According to r2SCAN on HSE06 geometries, a N_O-Si_La pair in A-type lanthana (charge +3, spin 1/2, on the O site with 4 La at a mean 2.39 Å, about C1 symmetry, nucleus: O with 5 La at 2.41 to 2.99 Å, 3.13 Å from the atom with the most spin) (remark: in a test radical the isotropic part was over 25% off the all-electron value) has an isotropic ¹⁷O hyperfine coupling a of -8.16 MHz and an axial ¹⁷O hyperfine coupling b (A∥ = a + 2b) of -5.26 MHz. At the HSE06-D3(BJ)//r2SCAN+rVV10 level, the reaction N-H* + SiMe2Cl2 → N-SiMe2Cl* + HCl (first ligand exchange) on β-Si3N4(0001) surface with 6.0 NH2/nm² and 6.0 NH/nm² (simulation cell of area 1.50 nm²) (remark: not checked against measurements) shows an adsorption energy before reaction (negative if bound) of -0.53 eV. According to LAK with a full core hole on r2SCAN geometries, an O atom (neighbours In at 2.10 Å (which has 4 O), In at 2.17 Å (4 O), In at 2.18 Å (6 O), In at 2.25 Å (7 O); 2.7 Å from the defect) at an O vacancy (charge 0; the missing O was bonded to 4 In; nearest metals In at 1.7 Å, In at 2.2 Å, In at 2.4 Å, In at 2.8 Å and In at 3.3 Å) in non-crystalline In-Ga oxide of metal composition In:Ga = 3:1 (broadened by 1 eV, energy scale aligned to the experimental peak of ZnO) (remark: such values missed their lab check; a learned potential made the glass; it may ionize in a larger cell) has an onset of the O K-edge absorption (where the cross-section reaches 0.25 Mb) of 531.11 eV, a centroid of the O K-edge absorption (over 528 to 548 eV) of 538.36 eV, a peak energy of the O K-edge absorption (1st of 3 peaks) of 533.6 eV, a peak energy of the O K-edge absorption (2nd of 3 peaks) of 538.1 eV and a peak energy of the O K-edge absorption (3rd of 3 peaks) of 542.1 eV. At the HSE06 ΔSCF on r2SCAN+rVV10 geometries level, a surface Hf atom (bonded to 5 O and F, and to N of the adsorbate; 3.4 Å below the adsorbate-free surface's top heavy atom) beside intact adsorbed NF3 on F-terminated amorphous HfO2 (6.7 F nm⁻²) (adsorption density 0.84 nm⁻²) (remark: its lab check passed, but had no case like this; one small patch, and a learned potential made the glass; the surface is metastable, as it has a lower form; its calibration, in a metal, may not carry over; at best metastable, as a reacted form is lower; less sure for a transition metal in a compound) shows a core-level Hf 4f7/2 binding energy (from the vacuum level of the adsorbate-free surface, calibrated to one measured line) of 22.60 eV.